DFT results

When Pb₄C₃Ge (Amm2, #38) (+2% [001] uniaxial strain, lateral dimensions fixed) is calculated with revPBE+D3(BJ), the density of states within about 0.2 eV of the Fermi level is 0.172 states/eV per atom.
When intermetallic Ti₂PtCu (P4mm, #99) is calculated with PBE, the density of states within about 0.2 eV of the Fermi level is 0.675 states/eV per atom and the mean Fermi velocity is 3.353 10⁵ m/s.
When ZrW₂N₃ (zirconium tungsten nitride) (I4/mmm, #139) is calculated with r2SCAN, the density of states within about 0.2 eV of the Fermi level is 0.469 states/eV per atom.
When PbH4 (Cmcm) (on the lattice of SnH4) is calculated with LDA, the density of states within about 0.2 eV of the Fermi level is 0.142 states/eV per atom.
When ZrTi2N3 (P-3m1) (at 7.5 GPa) is calculated with r2SCAN, the density of states within about 0.2 eV of the Fermi level is 0.346 states/eV per atom.
When SiSI₂ (C2/m, #12) (-3% uniaxial strain parallel to [010]) is calculated with rVV10, the density of states within about 0.2 eV of the Fermi level is 0.368 states/eV per atom, the energy relative to the unstrained cell is 5.441 meV/atom and the uniaxial stress, positive in tension is -1.849 GPa.
When Ta₆SnGe (tantalum tin germanide) (Pm3̄, #200) (+0.5% (001) biaxial strain) is calculated with PBEsol, the density of states within about 0.2 eV of the Fermi level is 1.131 states/eV per atom, the energy relative to the unstrained cell is 0.588 meV/atom and the mean in-plane stress, positive in tension is 1.549 GPa.
When an isolated sheet of Bi₂TeI₂ is calculated with r2SCAN, the density of states within about 0.2 eV of the Fermi level is 0.546 states/eV per atom.
When Hf₃TiCN₃ (P4mm, #99) (+2% biaxial (110) strain at constant perpendicular cell length) is calculated with r2SCAN, the density of states within about 0.2 eV of the Fermi level is 0.312 states/eV per atom, the energy relative to the unstrained cell is 17.31 meV/atom and the mean in-plane stress, positive in tension is 11.74 GPa.
We ran r2SCAN on ZrWC₂ (zirconium tungsten carbide) (Pmm2, #25) and found that its density of states within about 0.2 eV of the Fermi level is 0.702 states/eV per atom and its mean Fermi velocity is 3.085 10⁵ m/s.
When fluorite-type PtSn2 (Fm-3m) is calculated with PBE, the density of states within about 0.2 eV of the Fermi level is 0.367 states/eV per atom, the shear modulus (Hill average) is 22.64 GPa, the Young's modulus (Hill average) is 62.75 GPa, the elastic constant C11 is 133.3 GPa, the elastic constant C12 is 70.74 GPa and the elastic constant C44 is 18.19 GPa.
We ran r2SCAN on TlGaAs₂ (thallium gallium arsenide) (P4/mmm, #123) (at the lattice parameters of TlInAs₂) and found that its density of states within about 0.2 eV of the Fermi level is 0.386 states/eV per atom and its mean Fermi velocity is 8.928 10⁵ m/s.